{"compound": "CeNF", "space_group": "R-3m", "method": "HSE06", "density [g/cm³]": 6.752, "mean distance to the nearest neighbour [Å]": 2.319, "lattice constant a [Å]": 3.869, "lattice constant c [Å]": 19.71, "mean distance from the Ce site to its 8 nearest neighbours [Å]": 2.413}